First-principles data

TlK2InCl4 [P2/m] by r2SCAN+rVV10 → conduction-band effective mass 0.48 m_e
monoclinic GaPS2Se2 [C2, monoclinic] by TM → conduction-band effective mass 0.66 m_e
cubic F6HfSr [Fm-3m, cubic] by SCAN+rVV10 → conduction-band effective mass 0.66 m_e
rhombohedral AlNaO6Pb2 [R3, rhombohedral] by SCAN → conduction-band effective mass 0.28 m_e
monoclinic Cl2I2Li3Na [C2, monoclinic] by PBEsol → conduction-band effective mass 0.39 m_e
Cs2RbMg3H9 [R-3m] by r2SCAN+SOC → conduction-band effective mass 0.40 m_e
Pb5S3Se2 [R-3m] by BEEF-vdW (remark: doubtful) → conduction-band effective mass 0.16 m_e
LuAs2O4Cl [P4/mmm] by PBEsol → conduction-band effective mass 0.25 m_e
monoclinic AgAuK2S2 [C2/m, monoclinic] by r2SCAN → conduction-band effective mass 0.40 m_e
rhombohedral MoO6Zn3 [R-3, rhombohedral] by r2SCAN → conduction-band effective mass 1.04 m_e
rhombohedral GeSeSnTe [R3m, rhombohedral] by WC → conduction-band effective mass 0.34 m_e
Li4H2O2BrCl [Pm] by r2SCAN → conduction-band effective mass 0.50 m_e